DFT results

Mo(110), with half a layer of O in threefold hollows (2×1), surface Mo atom (bonded to O and 9 Mo, and to N and F of the adsorbate; 1.0 Å below the adsorbate-free surface's top heavy atom) beside reacted NF3 (split into N (on Mo) and 3 × F (on Mo)), coverage 0.89 per nm² / RPBE ΔSCF on r²SCAN+rVV10 geometries (remark: its lab check passed, but had no case like this; other products may be lower) / binding energy of the Mo 3d5/2 photoemission line (zero at the Fermi level, calibrated using one measured line): 228.39 eV / Mo 3d5/2 relative binding energy (substrate line set to zero): 0.49 eV